Relaxed structures from a DFT study of P on Rh's site at the 1/2⟨110⟩ edge dislocation in Rh (Fm-3m)

They can include metastable forms and reference structures, such as a clean host or a free molecule. Learned potentials proposed many of the starting structures, and made any amorphous part.

The defect in the dipole's cell (PRh743), relaxed in PBEsol with the first 500 atoms held:
744
Lattice="41.6992 0 0 0.0692 26.1953 2.3156 0 0 9.2623" pbc="T T T"
Rh 36.153 1.019 0.745
Rh 14 1.176 0.719
Rh 38.925 1.153 0.724
Rh 0.006 1.285 0.7
Rh 11.214 1.309 0.691
Rh 2.791 1.379 0.671
Rh 5.601 1.407 0.656
Rh 8.422 1.389 0.664
Rh 22.491 7.32 0.716
Rh 25.157 7.276 0.715
Rh 27.825 7.275 0.715
Rh 30.493 7.317 0.715
Rh 19.832 7.403 0.717
Rh 33.156 7.396 0.716
Rh 17.188 7.516 0.725
Rh 35.806 7.503 0.72
Rh 38.43 7.634 0.739
Rh 30.628 0.792 0.788
Rh 33.389 0.894 0.767
Rh 14.578 7.658 0.751
Rh 12.017 7.824 0.811
Rh 41.007 7.792 0.788
Rh 1.848 7.905 0.868
Rh 4.384 7.889 0.949
Rh 9.481 7.899 0.9
Rh 6.939 7.875 0.963
Rh 7.033 3.547 1.344
Rh 12.718 3.399 1.441
Rh 1.308 3.503 1.411
Rh 9.903 3.521 1.391
Rh 4.162 3.551 1.354
Rh 23.738 2.932 1.529
Rh 26.478 2.904 1.532
Rh 29.216 2.93 1.529
Rh 20.998 3.008 1.517
Rh 31.953 3.004 1.519
Rh 18.252 3.119 1.499
Rh 34.696 3.109 1.502
Rh 37.447 3.234 1.481
Rh 15.493 3.253 1.474
Rh 40.213 3.371 1.452
Rh 29.138 9.481 1.477
Rh 31.776 9.541 1.483
Rh 34.407 9.638 1.492
Rh 37.022 9.764 1.509
Rh 13.395 9.936 1.548
Rh 39.62 9.91 1.537
Rh 34.248 16.243 1.51
Rh 36.844 16.389 1.54
Rh 0.509 10.043 1.577
Rh 3.093 10.103 1.615
Rh 5.663 10.103 1.632
Rh 8.229 10.099 1.623
Rh 10.809 10.058 1.59
Rh 39.457 16.518 1.558
Rh 0.388 16.619 1.567
Rh 3.026 16.684 1.574
Rh 5.665 16.708 1.577
Rh 8.304 16.691 1.575
Rh 5.607 5.671 1.94
Rh 2.731 5.662 2.002
Rh 8.459 5.662 1.965
Rh 11.401 5.601 2.108
Rh 16.992 5.339 2.244
Rh 35.967 5.327 2.25
Rh 14.24 5.472 2.208
Rh 38.702 5.452 2.223
Rh 41.498 5.583 2.156
Rh 30.432 11.698 2.241
Rh 7.062 25.436 2.25
Rh 22.426 5.138 2.272
Rh 25.132 5.09 2.277
Rh 27.836 5.09 2.277
Rh 30.541 5.136 2.273
Rh 19.714 5.225 2.262
Rh 33.25 5.219 2.264
Rh 33.052 11.78 2.257
Rh 35.662 11.901 2.276
Rh 38.263 12.043 2.299
Rh 12.157 12.201 2.336
Rh 40.862 12.181 2.328
Rh 32.866 18.359 2.256
Rh 35.438 18.519 2.309
Rh 38.056 18.652 2.33
Rh 1.667 18.846 2.336
Rh 40.704 18.763 2.335
Rh 4.334 18.893 2.336
Rh 7.002 18.897 2.336
Rh 9.669 18.858 2.336
Rh 34.92 25 2.33
Rh 37.693 25.135 2.309
Rh 12.598 25.284 2.283
Rh 40.458 25.262 2.287
Rh 1.52 25.368 2.266
Rh 4.286 25.429 2.251
Rh 9.834 25.385 2.261
Rh 1.765 12.274 2.36
Rh 4.365 12.309 2.383
Rh 6.959 12.308 2.386
Rh 9.555 12.281 2.368
Rh 32.139 24.871 2.355
Rh 37.538 1.086 3.05
Rh 12.607 1.247 3.021
Rh 40.314 1.221 3.028
Rh 1.398 1.339 3
Rh 4.191 1.401 2.976
Rh 7.014 1.404 2.972
Rh 9.82 1.358 2.991
Rh 23.824 7.293 3.031
Rh 26.491 7.27 3.03
Rh 29.16 7.291 3.031
Rh 21.16 7.357 3.032
Rh 31.826 7.352 3.031
Rh 34.484 7.447 3.033
Rh 18.507 7.456 3.035
Rh 15.878 7.583 3.05
Rh 37.122 7.566 3.042
Rh 31.704 13.924 3.019
Rh 34.305 14.039 3.05
Rh 29.246 0.758 3.112
Rh 32.009 0.839 3.093
Rh 34.77 0.955 3.071
Rh 13.291 7.742 3.093
Rh 39.725 7.71 3.074
Rh 0.58 7.864 3.14
Rh 36.904 14.182 3.078
Rh 39.507 14.319 3.099
Rh 0.423 14.427 3.116
Rh 10.9 14.44 3.12
Rh 3.044 14.491 3.131
Rh 5.663 14.512 3.139
Rh 8.281 14.496 3.134
Rh 36.52 20.767 3.131
Rh 39.245 20.887 3.111
Rh 0.26 20.987 3.099
Rh 2.967 21.057 3.092
Rh 5.671 21.086 3.089
Rh 8.376 21.067 3.091
Rh 3.115 7.908 3.229
Rh 10.748 7.88 3.169
Rh 33.753 20.635 3.176
Rh 5.66 7.875 3.282
Rh 8.213 7.888 3.255
Rh 2.727 3.541 3.696
Rh 5.598 3.55 3.658
Rh 8.47 3.543 3.677
Rh 11.318 3.47 3.736
Rh 25.108 2.911 3.847
Rh 27.847 2.91 3.847
Rh 22.369 2.965 3.84
Rh 30.584 2.962 3.841
Rh 19.627 3.06 3.824
Rh 33.324 3.054 3.827
Rh 16.875 3.184 3.803
Rh 36.07 3.17 3.808
Rh 14.108 3.325 3.774
Rh 38.828 3.302 3.783
Rh 41.604 3.441 3.75
Rh 27.818 9.467 3.79
Rh 30.457 9.506 3.795
Rh 33.093 9.586 3.803
Rh 35.717 9.698 3.815
Rh 38.323 9.835 3.837
Rh 14.689 9.859 3.846
Rh 32.954 16.171 3.806
Rh 35.545 16.317 3.842
Rh 1.567 23.199 3.843
Rh 9.782 23.215 3.841
Rh 4.304 23.256 3.836
Rh 7.043 23.263 3.835
Rh 12.102 10.006 3.884
Rh 40.914 9.983 3.872
Rh 1.802 10.084 3.913
Rh 4.38 10.106 3.942
Rh 6.945 10.101 3.946
Rh 9.517 10.087 3.924
Rh 38.149 16.457 3.866
Rh 40.77 16.573 3.879
Rh 1.706 16.656 3.886
Rh 4.346 16.701 3.892
Rh 6.985 16.704 3.892
Rh 9.623 16.667 3.887
Rh 32.239 22.713 3.938
Rh 35.018 22.852 3.903
Rh 37.778 22.985 3.877
Rh 40.526 23.104 3.858
Rh 9.921 5.642 4.338
Rh 4.181 5.672 4.271
Rh 7.027 5.668 4.258
Rh 1.252 5.631 4.398
Rh 15.623 5.404 4.545
Rh 12.839 5.542 4.488
Rh 40.089 5.519 4.515
Rh 23.779 5.109 4.591
Rh 26.484 5.084 4.593
Rh 29.188 5.107 4.591
Rh 21.071 5.178 4.583
Rh 31.895 5.173 4.585
Rh 18.355 5.279 4.57
Rh 34.607 5.27 4.573
Rh 37.33 5.388 4.554
Rh 31.743 11.733 4.564
Rh 34.359 11.836 4.581
Rh 36.964 11.971 4.602
Rh 39.562 12.115 4.629
Rh 34.145 18.441 4.602
Rh 36.742 18.589 4.638
Rh 39.378 18.711 4.65
Rh 36.308 25.068 4.635
Rh 39.076 25.2 4.614
Rh 0.14 25.319 4.592
Rh 11.216 25.34 4.587
Rh 2.901 25.405 4.573
Rh 5.673 25.44 4.565
Rh 8.449 25.417 4.569
Rh 0.464 12.235 4.659
Rh 10.856 12.248 4.668
Rh 3.066 12.298 4.689
Rh 5.662 12.311 4.703
Rh 8.256 12.3 4.695
Rh 0.334 18.808 4.651
Rh 3 18.874 4.652
Rh 5.669 18.9 4.652
Rh 8.336 18.883 4.652
Rh 30.748 24.82 4.686
Rh 33.53 24.933 4.658
Rh 0.006 1.285 5.331
Rh 11.214 1.309 5.322
Rh 2.791 1.379 5.302
Rh 5.601 1.407 5.287
Rh 8.422 1.389 5.295
Rh 22.491 7.32 5.347
Rh 25.157 7.276 5.346
Rh 27.825 7.275 5.346
Rh 30.493 7.317 5.347
Rh 19.832 7.403 5.348
Rh 33.156 7.396 5.347
Rh 30.628 0.792 5.419
Rh 33.389 0.894 5.398
Rh 36.153 1.019 5.376
Rh 14 1.176 5.35
Rh 38.925 1.153 5.355
Rh 17.188 7.516 5.356
Rh 35.806 7.503 5.351
Rh 38.43 7.634 5.37
Rh 14.578 7.658 5.382
Rh 12.017 7.824 5.443
Rh 41.007 7.792 5.419
Rh 33.005 13.975 5.351
Rh 35.604 14.11 5.38
Rh 38.204 14.253 5.405
Rh 40.813 14.378 5.423
Rh 1.733 14.465 5.44
Rh 9.59 14.474 5.443
Rh 37.885 20.829 5.435
Rh 40.603 20.94 5.42
Rh 1.614 21.026 5.41
Rh 9.729 21.04 5.409
Rh 4.32 21.077 5.406
Rh 7.023 21.083 5.405
Rh 1.848 7.905 5.5
Rh 9.481 7.899 5.531
Rh 4.354 14.506 5.452
Rh 6.972 14.509 5.454
Rh 32.336 20.574 5.542
Rh 35.145 20.702 5.464
Rh 4.384 7.889 5.58
Rh 6.939 7.875 5.594
Rh 1.308 3.503 6.042
Rh 7.033 3.547 5.975
Rh 9.903 3.521 6.022
Rh 4.162 3.551 5.985
Rh 20.998 3.008 6.148
Rh 18.252 3.119 6.13
Rh 34.696 3.109 6.133
Rh 37.447 3.234 6.112
Rh 15.493 3.252 6.105
Rh 12.718 3.399 6.072
Rh 40.213 3.371 6.083
Rh 29.138 9.481 6.108
Rh 31.776 9.541 6.114
Rh 34.407 9.638 6.123
Rh 37.022 9.764 6.14
Rh 34.248 16.243 6.141
Rh 5.673 23.266 6.15
Rh 23.738 2.932 6.16
Rh 26.478 2.904 6.163
Rh 29.216 2.93 6.161
Rh 31.953 3.004 6.15
Rh 13.395 9.936 6.179
Rh 39.62 9.91 6.169
Rh 0.509 10.043 6.208
Rh 3.093 10.103 6.246
Rh 10.809 10.058 6.221
Rh 36.844 16.389 6.171
Rh 39.457 16.518 6.189
Rh 0.388 16.619 6.198
Rh 3.026 16.684 6.205
Rh 5.665 16.708 6.208
Rh 8.304 16.691 6.206
Rh 33.633 22.782 6.235
Rh 36.4 22.92 6.205
Rh 39.153 23.047 6.183
Rh 0.198 23.155 6.166
Rh 2.935 23.233 6.154
Rh 8.413 23.245 6.153
Rh 11.152 23.174 6.163
Rh 5.663 10.103 6.263
Rh 8.229 10.099 6.254
Rh 2.731 5.662 6.633
Rh 5.607 5.671 6.571
Rh 8.459 5.662 6.597
Rh 11.401 5.601 6.739
Rh 14.24 5.472 6.839
Rh 41.498 5.583 6.787
Rh 22.426 5.138 6.903
Rh 25.132 5.09 6.908
Rh 27.836 5.09 6.908
Rh 30.541 5.136 6.904
Rh 19.714 5.225 6.893
Rh 33.25 5.219 6.895
Rh 16.992 5.339 6.875
Rh 35.967 5.327 6.881
Rh 38.702 5.452 6.854
Rh 30.432 11.698 6.872
Rh 33.052 11.78 6.888
Rh 35.662 11.901 6.907
Rh 38.263 12.043 6.93
Rh 32.866 18.359 6.887
Rh 35.438 18.519 6.94
Rh 37.693 25.135 6.94
Rh 12.598 25.284 6.914
Rh 40.458 25.262 6.919
Rh 1.52 25.368 6.897
Rh 4.286 25.429 6.883
Rh 7.062 25.436 6.881
Rh 9.834 25.385 6.892
Rh 12.157 12.201 6.967
Rh 40.862 12.181 6.959
Rh 1.765 12.274 6.991
Rh 4.365 12.309 7.014
Rh 6.959 12.308 7.017
Rh 9.555 12.281 6.999
Rh 38.056 18.652 6.961
Rh 1.667 18.846 6.967
Rh 40.704 18.763 6.967
Rh 4.334 18.893 6.967
Rh 7.002 18.897 6.967
Rh 9.669 18.858 6.967
Rh 32.139 24.871 6.986
Rh 34.92 25 6.961
Rh 1.398 1.339 7.631
Rh 4.191 1.401 7.607
Rh 7.014 1.404 7.603
Rh 9.82 1.358 7.622
Rh 31.704 13.924 7.65
Rh 29.246 0.758 7.742
Rh 32.009 0.839 7.724
Rh 34.77 0.955 7.702
Rh 37.538 1.086 7.681
Rh 12.607 1.247 7.652
Rh 40.314 1.221 7.659
Rh 23.824 7.293 7.662
Rh 26.491 7.27 7.661
Rh 29.16 7.291 7.662
Rh 21.16 7.357 7.663
Rh 31.826 7.352 7.662
Rh 34.484 7.447 7.663
Rh 18.507 7.456 7.666
Rh 15.878 7.583 7.681
Rh 37.122 7.566 7.673
Rh 13.291 7.742 7.723
Rh 39.725 7.71 7.705
Rh 34.305 14.039 7.682
Rh 36.904 14.182 7.709
Rh 39.507 14.319 7.73
Rh 0.423 14.427 7.747
Rh 39.245 20.887 7.742
Rh 0.26 20.987 7.73
Rh 2.967 21.057 7.723
Rh 5.671 21.086 7.721
Rh 8.376 21.067 7.722
Rh 0.58 7.864 7.771
Rh 10.748 7.88 7.8
Rh 10.9 14.44 7.751
Rh 3.044 14.491 7.762
Rh 5.663 14.512 7.77
Rh 8.281 14.496 7.765
Rh 33.753 20.635 7.808
Rh 36.52 20.767 7.763
Rh 3.115 7.909 7.86
Rh 5.66 7.875 7.913
Rh 8.213 7.888 7.885
Rh 2.727 3.541 8.327
Rh 5.598 3.55 8.288
Rh 8.47 3.543 8.308
Rh 16.874 3.183 8.434
Rh 36.07 3.17 8.439
Rh 14.108 3.325 8.405
Rh 38.828 3.302 8.414
Rh 41.604 3.441 8.381
Rh 11.318 3.469 8.366
Rh 27.818 9.467 8.421
Rh 30.457 9.506 8.426
Rh 33.093 9.586 8.434
Rh 35.717 9.698 8.446
Rh 32.954 16.171 8.437
Rh 25.108 2.911 8.478
Rh 27.847 2.91 8.478
Rh 22.369 2.965 8.471
Rh 30.584 2.962 8.472
Rh 19.627 3.06 8.455
Rh 33.324 3.054 8.457
Rh 38.323 9.835 8.468
Rh 14.689 9.859 8.477
Rh 12.102 10.006 8.515
Rh 40.914 9.983 8.503
Rh 1.802 10.084 8.544
Rh 35.545 16.317 8.473
Rh 38.149 16.457 8.497
Rh 40.77 16.573 8.51
Rh 1.706 16.656 8.517
Rh 4.346 16.701 8.523
Rh 6.985 16.704 8.523
Rh 9.623 16.667 8.518
Rh 35.018 22.852 8.534
Rh 37.778 22.985 8.508
Rh 40.526 23.104 8.489
Rh 1.567 23.199 8.474
Rh 9.782 23.215 8.472
Rh 4.304 23.256 8.467
Rh 7.043 23.263 8.466
Rh 4.38 10.106 8.573
Rh 6.945 10.101 8.577
Rh 9.517 10.087 8.555
Rh 32.239 22.713 8.569
Rh 4.181 5.672 8.902
Rh 7.027 5.668 8.889
Rh 1.251 5.631 9.029
Rh 9.921 5.642 8.969
Rh 12.839 5.542 9.119
Rh 40.089 5.519 9.145
Rh 23.779 5.109 9.221
Rh 26.484 5.084 9.224
Rh 29.188 5.107 9.222
Rh 21.071 5.178 9.214
Rh 31.895 5.173 9.216
Rh 18.355 5.279 9.201
Rh 34.607 5.27 9.204
Rh 15.623 5.404 9.176
Rh 37.33 5.388 9.185
Rh 31.743 11.733 9.195
Rh 34.359 11.836 9.212
Rh 36.964 11.971 9.233
Rh 34.145 18.441 9.233
Rh 39.076 25.2 9.245
Rh 0.14 25.319 9.223
Rh 11.216 25.34 9.218
Rh 2.901 25.405 9.204
Rh 5.673 25.44 9.196
Rh 8.449 25.417 9.2
Rh 39.562 12.115 9.259
Rh 0.464 12.235 9.29
Rh 10.856 12.248 9.299
Rh 3.066 12.298 9.32
Rh 5.662 12.311 9.334
Rh 8.256 12.3 9.326
Rh 36.742 18.589 9.269
Rh 39.378 18.711 9.28
Rh 0.334 18.808 9.282
Rh 3 18.874 9.282
Rh 5.669 18.9 9.283
Rh 8.336 18.883 9.282
Rh 30.748 24.82 9.317
Rh 33.53 24.933 9.288
Rh 36.308 25.068 9.266
Rh 33.005 13.975 9.982
Rh 35.604 14.11 10.011
Rh 38.204 14.253 10.035
Rh 1.614 21.026 10.041
Rh 9.729 21.04 10.04
Rh 4.32 21.078 10.036
Rh 7.023 21.083 10.036
Rh 40.813 14.378 10.054
Rh 1.733 14.465 10.071
Rh 4.354 14.506 10.083
Rh 6.972 14.509 10.085
Rh 9.59 14.474 10.074
Rh 35.145 20.702 10.095
Rh 37.885 20.829 10.066
Rh 40.603 20.94 10.051
Rh 32.336 20.574 10.173
Rh 36.4 22.92 10.836
Rh 39.153 23.047 10.813
Rh 0.198 23.155 10.796
Rh 2.935 23.233 10.785
Rh 8.413 23.245 10.784
Rh 11.152 23.174 10.794
Rh 5.673 23.266 10.781
Rh 33.633 22.782 10.866
Rh 16.788 1.027 0.741
Rh 25.085 0.739 0.8
Rh 27.866 0.742 0.801
Rh 22.315 0.79 0.79
Rh 19.553 0.896 0.765
Rh 23.912 16.092 1.422
Rh 29.067 16.069 1.426
Rh 21.224 9.546 1.483
Rh 23.86 9.485 1.475
Rh 26.498 9.465 1.472
Rh 18.596 9.645 1.496
Rh 15.986 9.78 1.516
Rh 21.338 16.114 1.47
Rh 31.656 16.117 1.466
Rh 18.762 16.228 1.52
Rh 16.178 16.406 1.545
Rh 13.568 16.536 1.563
Rh 10.941 16.634 1.569
Rh 22.586 18.328 2.012
Rh 25.186 18.314 2.048
Rh 27.769 18.288 2.075
Rh 22.575 11.704 2.236
Rh 25.193 11.669 2.224
Rh 27.811 11.665 2.227
Rh 30.318 18.262 2.164
Rh 19.956 11.779 2.258
Rh 17.348 11.91 2.279
Rh 14.753 12.065 2.307
Rh 20.091 18.297 2.342
Rh 17.58 18.528 2.322
Rh 14.974 18.668 2.343
Rh 12.33 18.78 2.339
Rh 18.161 24.997 2.327
Rh 15.372 25.151 2.307
Rh 23.731 24.787 2.384
Rh 26.553 24.773 2.396
Rh 29.357 24.788 2.382
Rh 20.942 24.863 2.356
Rh 15.395 1.102 3.045
Rh 21.307 13.924 3.019
Rh 23.907 13.883 2.982
Rh 26.501 13.866 2.973
Rh 29.099 13.871 2.987
Rh 26.475 0.734 3.118
Rh 20.935 0.837 3.095
Rh 23.7 0.76 3.111
Rh 18.17 0.961 3.07
Rh 18.708 14.037 3.055
Rh 16.114 14.199 3.083
Rh 13.513 14.339 3.104
Rh 16.529 20.78 3.141
Rh 13.801 20.906 3.115
Rh 11.086 21.004 3.099
Rh 19.313 20.631 3.185
Rh 30.877 20.53 3.298
Rh 22.256 20.532 3.36
Rh 25.143 20.516 3.402
Rh 27.969 20.5 3.402
Rh 25.214 16.081 3.723
Rh 27.784 16.068 3.727
Rh 22.541 9.511 3.794
Rh 25.179 9.47 3.788
Rh 19.909 9.591 3.805
Rh 17.288 9.71 3.82
Rh 22.644 16.099 3.752
Rh 30.364 16.08 3.76
Rh 20.059 16.154 3.827
Rh 17.477 16.328 3.854
Rh 14.878 16.474 3.875
Rh 12.257 16.589 3.883
Rh 20.838 22.701 3.939
Rh 18.047 22.856 3.905
Rh 15.278 23.002 3.879
Rh 12.525 23.125 3.857
Rh 23.69 22.636 3.999
Rh 26.558 22.631 4.023
Rh 29.414 22.628 3.99
Rh 23.942 18.312 4.356
Rh 26.502 18.304 4.361
Rh 29.054 18.264 4.432
Rh 23.886 11.681 4.544
Rh 26.503 11.659 4.539
Rh 29.121 11.676 4.549
Rh 21.409 18.288 4.512
Rh 31.592 18.294 4.528
Rh 21.265 11.741 4.56
Rh 18.651 11.84 4.584
Rh 16.052 11.99 4.609
Rh 13.456 12.139 4.637
Rh 18.88 18.448 4.637
Rh 16.762 25.079 4.634
Rh 13.984 25.221 4.611
Rh 16.291 18.603 4.658
Rh 13.657 18.729 4.654
Rh 11.001 18.823 4.654
Rh 22.331 24.815 4.689
Rh 25.136 24.774 4.708
Rh 27.958 24.773 4.707
Rh 19.548 24.932 4.657
Rh 22.611 13.894 5.314
Rh 25.209 13.866 5.289
Rh 27.8 13.863 5.294
Rh 30.401 13.89 5.317
Rh 25.085 0.74 5.431
Rh 27.864 0.74 5.432
Rh 22.316 0.791 5.42
Rh 19.555 0.896 5.398
Rh 16.783 1.031 5.374
Rh 20.006 13.972 5.358
Rh 17.414 14.126 5.386
Rh 14.817 14.274 5.411
Rh 12.208 14.396 5.428
Rh 15.161 20.847 5.442
Rh 12.441 20.959 5.423
Rh 20.72 20.575 5.543
Rh 17.905 20.714 5.479
Rh 23.713 20.515 5.701
Rh 26.547 20.504 5.725
Rh 29.404 20.504 5.684
Rh 23.947 16.06 6.049
Rh 26.505 16.073 6.038
Rh 21.224 9.547 6.114
Rh 23.861 9.486 6.106
Rh 26.497 9.467 6.105
Rh 18.596 9.646 6.127
Rh 15.987 9.784 6.147
Rh 21.362 16.106 6.092
Rh 29.074 16.067 6.057
Rh 31.659 16.116 6.098
Rh 18.781 16.256 6.16
Rh 16.19 16.408 6.186
Rh 13.573 16.537 6.195
Rh 10.943 16.634 6.201
Rh 19.44 22.783 6.244
Rh 16.66 22.934 6.208
Rh 13.9 23.067 6.183
Rh 22.245 22.644 6.282
Rh 25.12 22.633 6.336
Rh 27.983 22.624 6.329
Rh 30.835 22.657 6.276
Rh 22.734 18.241 6.67
Rh 25.232 18.303 6.676
Rh 27.787 18.289 6.706
Rh 30.326 18.262 6.797
Rh 22.574 11.703 6.867
Rh 25.19 11.675 6.859
Rh 27.809 11.668 6.86
Rh 19.958 11.777 6.889
Rh 17.353 11.92 6.913
Rh 14.754 12.066 6.938
Rh 15.371 25.153 6.939
Rh 20.245 18.372 6.961
Rh 17.632 18.532 6.962
Rh 14.992 18.669 6.972
Rh 12.338 18.78 6.97
Rh 23.726 24.784 7.015
Rh 26.548 24.77 7.026
Rh 29.357 24.787 7.013
Rh 20.94 24.861 6.992
Rh 18.152 25.007 6.963
Rh 23.905 13.883 7.619
Rh 26.499 13.873 7.608
Rh 29.098 13.873 7.619
Rh 26.474 0.732 7.747
Rh 20.935 0.838 7.725
Rh 23.697 0.759 7.742
Rh 18.173 0.96 7.7
Rh 15.393 1.103 7.678
Rh 21.309 13.931 7.651
Rh 18.71 14.042 7.684
Rh 16.115 14.201 7.715
Rh 13.514 14.339 7.735
Rh 13.803 20.905 7.746
Rh 11.085 21.003 7.73
Rh 19.277 20.646 7.809
Rh 16.533 20.778 7.771
Rh 30.877 20.531 7.929
Rh 22.238 20.456 7.957
Rh 25.139 20.513 8.029
Rh 27.961 20.5 8.036
Rh 22.541 9.512 8.425
Rh 25.178 9.472 8.419
Rh 19.909 9.59 8.436
Rh 22.62 16.121 8.391
Rh 25.202 16.096 8.358
Rh 27.778 16.073 8.36
Rh 30.361 16.083 8.392
Rh 17.288 9.71 8.45
Rh 20.072 16.155 8.453
Rh 17.489 16.338 8.484
Rh 14.882 16.475 8.504
Rh 12.26 16.59 8.513
Rh 18.051 22.859 8.544
Rh 15.28 23.002 8.51
Rh 12.526 23.124 8.488
Rh 23.671 22.628 8.631
Rh 29.415 22.627 8.62
Rh 20.853 22.682 8.578
Rh 26.553 22.63 8.651
Rh 23.84 18.339 9.003
Rh 26.475 18.308 8.999
Rh 29.039 18.267 9.062
P 21.428 18.431 9.078
Rh 21.264 11.74 9.193
Rh 23.883 11.683 9.177
Rh 26.5 11.665 9.172
Rh 29.12 11.678 9.18
Rh 18.65 11.839 9.216
Rh 16.049 11.985 9.239
Rh 31.586 18.295 9.159
Rh 13.985 25.22 9.242
Rh 13.455 12.137 9.268
Rh 19.016 18.454 9.274
Rh 16.323 18.603 9.284
Rh 13.674 18.728 9.286
Rh 11.009 18.823 9.284
Rh 22.332 24.813 9.321
Rh 25.134 24.773 9.337
Rh 27.957 24.771 9.337
Rh 19.552 24.925 9.289
Rh 16.76 25.081 9.266
Rh 22.605 13.899 9.945
Rh 25.2 13.88 9.922
Rh 27.796 13.868 9.926
Rh 30.399 13.892 9.948
Rh 20.006 13.97 9.983
Rh 17.411 14.118 10.013
Rh 14.815 14.271 10.041
Rh 12.207 14.395 10.059
Rh 17.904 20.705 10.108
Rh 15.168 20.844 10.071
Rh 12.446 20.957 10.052
Rh 20.785 20.457 10.201
Rh 23.747 20.547 10.347
Rh 29.41 20.505 10.313
Rh 26.545 20.504 10.36
Rh 26.488 16.084 10.667
Rh 16.663 22.931 10.839
Rh 13.901 23.066 10.814
Rh 22.244 22.64 10.913
Rh 30.835 22.657 10.908
Rh 19.447 22.761 10.864
Rh 25.139 22.644 10.966
Rh 27.985 22.624 10.957
